Q: What does RPBE//r2SCAN+rVV10 give for the reaction SiH3CH3(g) → SiH3* + CH3* (dissociative adsorption) at the two atoms of one dimer (bare Si and bare Si) on otherwise Cl-covered Si(001)-2×1 (2.36 nm² cell) (remark: r2SCAN+rVV10 missed its lab check on barriers; a higher saddle may lie on the way)?
A: The activation energy from the adsorbed state is 1.42 eV, the ΔE‡ relative to separated reactants is 1.39 eV and the backward energy barrier is 2.96 eV.

Q: What does ωB97M-V//r2SCAN+rVV10 give for the reaction OH* + BuPO3H2 → O2P(OH)Bu* + H2O (BuPO3H2 = butylphosphonic acid) on amorphous SiO₂ film surface with an areal OH density of 4.1/nm² (1.45 nm² surface unit cell) (remark: r2SCAN+rVV10 missed its lab check on barriers; one patch of a glass that a learned potential made; the slab has a lower form)?
A: The activation barrier from the adsorbed state is 0.96 eV and the apparent barrier (transition state vs. separated reactants) is -0.61 eV.